Simulation summary

With rVV10, we obtain for Ag2BC11F10 in Cm (middle pair) (remark: doubtful: the reference from which the result counts may be unsound) a pair association energy (negative favors association) of -1.913 eV.

Calculations on the VZnO3 (010) surface in Cmcm (15.2 Å film) with HSE06 hybrid DFT yield a largest atomic spin magnetic moment of 0.788 Bohr magnetons.

With PBEsol+DMFT, we obtain for a sheet of Cu2MoBr6 in R-3 (2 layers) a largest long-lived d-shell local moment in the paramagnetic state of 2.240 Bohr magnetons and a max. d-shell μ_inst of 2.667 Bohr magnetons.

Calculations on Sn4PtIrCa2 in Amm2 with r2SCAN meta-GGA yield a density of states within about 0.4 eV of the Fermi energy of 0.325 states/eV per atom, a modulus of rigidity (Hill average) of 38.71 GPa, a Hill-averaged Young's modulus of 99.47 GPa, a Poisson's ratio (Hill) of 0.285, a speed of sound (longitudinal, polycrystalline) of 3.853 km s⁻¹ and a polycrystalline transverse sound velocity of 2.114 km s⁻¹.

With TM, we obtain for DyCuAl in P-62m a calculated energy band gap of 0.00 eV.

With TASK, we obtain for GaMg2Ca3 in Cmmm a density of states within about 0.4 eV of the Fermi energy of 0.540 states/eV per atom.

Calculations on MnCo4AgTe2Se6 in R3m with MACE-MPA-0 (machine-learned potential) yield a modulus of rigidity (Hill average) of 29.44 GPa, a Hill-averaged Young's modulus of 78.68 GPa, a maximum zone-centre vibrational frequency of the computational cell of 266.9 cm^-1, a mixing energy relative to AgCo4MnSe8 and AgCo4MnTe8 in the F-43m structure of -5.139 meV/atom, a Poisson's ratio (Hill) of 0.336 and a speed of sound (longitudinal, polycrystalline) of 4.226 km s⁻¹.

With PET-OMAD-S (machine-learned potential), we obtain for Hg4CdSe2S3 in C2 a volume of 26.5 Å3/atom.

With GGA-PBEsol, we obtain for Ga substituting for Ge in SrMg2Zn2Ge2 in R-3m (1 in 8) a density of states within about 0.4 eV of the Fermi energy of 0.266 states/eV per atom.

Calculations on neutral interstitial hydrogen (H_i) in AlSc5N6 in Cmmm (24-atom cell, from the pure elements) with MS1 (remark: doubtful: it includes the strain energy of another functional's geometry) yield a formation energy E_f of 1.29 eV.

With HISS, we obtain for a phosphorus substitutional on nitrogen (PN) (site 2 of 3) in Al2Ga6N3As5 in P1 (1 in 6) a calculated energy gap between occupied and unoccupied states of 0.040 eV.

With MACE-MPA-0 (machine-learned potential), we obtain for Sc7SnO12 in C2 (far pair) a pair association energy (negative favors association) of 0.633 eV.